ThCu<sub>2</sub>Si<sub>2</sub> [I4/mmm, No. 139] by DFT (r2SCAN) => formation energy -0.60 eV/atom
ZrSi<sub>53</sub> [F-43m, No. 216] by hybrid DFT (HSE06) => formation energy 0.05 eV/atom